Hf3S4Te2 (P3m1) was studied in r²SCAN (remark: doubtful: it includes the strain energy of another functional's geometry), where its enthalpy of formation equals -1.52 eV atom⁻¹.